DFT results

Calculations on a Ba₂PbO₄(001)/Ca₄P₂O(001) stack with r²SCAN+rVV10 yield an interfacial work of separation of 1.66 J/m2, a closest atomic contact across the interface of 2.20 Å and an interface dipole of -1.32 eV.